CsMo3Se3 [P63/m] was studied in DFT (r2SCAN), where its net magnetic moment μ equals 0.00 μB/atom.
anti-Ruddlesden-Popper Ba4Sb2O(101) surface was studied in r2SCAN+rVV10, where its γ_surf equals 0.63 J m-2.
The (105) surface of Mn2Al [I4/mmm] was studied in DFT (r2SCAN), where its vacuum work function equals 4.28 eV.
Co2P (dicobalt phosphide) [P-6] was studied in DFT (r2SCAN), where its formation energy per atom equals -0.40 eV atom⁻¹. Measurements on Co2P (Pnma) find a formation enthalpy of -196 kJ/mol (298 K).
Within the relaxation of a second structure type (r2SCAN), antifluorite potassium oxide is found to have a DFT bandgap difference (rutile-type minus original structure) of -1.27 eV and a relative change in volume on going to the rutile phase of 19.4 %.
Within DFT (r2SCAN), Mg2TeSe(11-20) surface [R3m] is found to have a γ_surf of 0.40 J m-2.
Within DFT (r2SCAN), ZrFe5Si3(113) surface [P4/mmm] is found to have a vacuum work function of 4.43 eV.
Rb2PtTe2 [Immm] was studied in r2SCAN+rVV10, where its mass per unit volume equals 6.01 g/cm³, its energy relative to competing phases equals -53 meV/atom and its atomisation energy per atom equals 3.50 eV atom⁻¹.
Within AFQMC on cohesion (with the RPA's size correction), SrAl2Ge2O8 [P-3] is found to have an E_coh (AFQMC) of 5.702 eV atom⁻¹ and a correlation share of E_coh of 32 %.
Within DFT (r2SCAN), Mg2Sn2AsP3 [C2] is found to have a volume of 25.6 Å^3/atom.
Within DFT (r2SCAN), Mg2SeS [P-4m2] is found to have a formation energy per atom of -1.55 eV atom⁻¹.
Within r2SCAN+rVV10, Sb2TeS2 [C2/m] is found to have a mass per unit volume of 4.99 g/cm³, an energy relative to competing phases of 33 meV/atom and an atomisation energy per atom of 3.07 eV atom⁻¹.
Fe6Ge5 [C2/m] was studied in DFT (r2SCAN) (remark: not an altermagnet), where its transport spin polarization for the optimal current direction equals 0.00 %, its largest altermagnetic splitting between spin-up and spin-down bands equals 0.00 eV and its average altermagnetic spin splitting equals 0.000 eV.
Within hybrid DFT (HSE06), In5P3S3 [Cm] is found to have a theoretical smallest valence-to-conduction band separation at the same k-point of 1.81 eV and a theoretical band-gap energy (incl. SOC) of 1.81 eV.
Rb2Ca(TeO3)2 [R-3m] was studied in diffusion Monte Carlo on cohesion (with LDA's fixed nodes, against r2SCAN), where its diffusion Monte Carlo correction to the cohesive energy equals -0.17 eV atom⁻¹.
Within DFT (r2SCAN), Ba2PI(10-14) surface [R-3m] is found to have a VBM depth below vacuum of 3.43 eV.
Within DFT (r2SCAN), HfTiZnN(010) surface [Cmcm] is found to have a vacuum work function of 4.78 eV.
SmCuO2 [R-3m] was studied in DFT (r2SCAN), where its formation energy per atom equals -2.50 eV atom⁻¹.
Sn3Te2S [P-3m1] was studied in r2SCAN+rVV10, where its mass per unit volume equals 6.15 g/cm³, its energy relative to competing phases equals 48 meV/atom, its atomisation energy per atom equals 3.39 eV atom⁻¹ and its electronic DOS g(EF) equals 0.01 per eV per atom.
Within DFT (r2SCAN), Nb2B3(151) surface [Cmcm] is found to have a vacuum work function of 3.93 eV.
σ-Ta2Al [P42/mnm] was studied in DFT (r2SCAN), where its shear elastic modulus equals 107 GPa and its elastic modulus equals 270 GPa.
Within DFT (r2SCAN), D0a Cu3Al(021) surface is found to have a γ_surf of 1.48 J m-2.
Within DFT (r2SCAN), the (213) surface of Rb2Au5In3 [C2/m] (remark: perhaps lowered by a distortion) is found to have a γ_surf of 0.45 J m-2.
GeSi2Se6 [C2/c] was studied in DFT (r2SCAN), where its formation energy per atom equals -0.39 eV atom⁻¹.
Within hybrid DFT (HSE06), La3BeCrS7 [P63] is found to have a theoretical band gap of 2.16 eV.
Within r2SCAN+rVV10, the (012) surface of K2TeCl6 [P21/c] is found to have a γ_surf of 0.22 J m-2.
Cs3OBr [Pm-3m] was studied in AFQMC on the volume (with the RPA's size correction), where its B0 (AFQMC) equals 16.8 GPa, its equilibrium volume V0 from auxiliary-field QMC equals 37.47 Å^3/atom and its AFQMC volume correction equals -2.9 %.
Within DFT (r2SCAN), Ti2VIn [P4/mmm] is found to have a theoretical band gap of 0.00 eV.
Within r2SCAN+rVV10, Pb3SnTe4 [P4/mmm] is found to have a net magnetic moment μ of 0.00 μB/atom.
Within r2SCAN+U, Ni4(PO4)3 [I-42d] is found to have a formation energy per atom of -1.93 eV atom⁻¹.
Within hybrid DFT (HSE06), K2Te [Fm-3m] is found to have a theoretical smallest valence-to-conduction band separation at the same k-point of 2.98 eV.
Within r2SCAN+rVV10, K3NaSn3Se8 [P4/nbm] is found to have a net magnetic moment μ of 0.00 μB/atom.